{"formula": "Zr4N5", "sg": "C2/m", "case": "gap: HSE06, wavelength: 270, period: 109, width: 33, height: 163", "xc": "Meep, on PBEsol", "wire-grid polarisation extinction ratio for 270 nm light [dB]": 36.3, "270 nm transmittance as a wire-grid polarizer [%]": 42}
{"formula": "VSbO5", "sg": "P21/c", "case": "gap: HSE06, wavelength: 270, period: 100, width: 30, height: 150", "xc": "Meep, on r²SCAN with the gap of HSE06", "wire-grid polarisation extinction ratio for 270 nm light [dB]": 39.2, "270 nm transmittance as a wire-grid polarizer [%]": 47}